DFT results

| Crystal | Symmetry | Functional | Atomic volume [Å^3/atom] |
|---|---|---|---|
| AsP3 | R3 | MACE-MPA-0 (machine-learned potential) | 20 |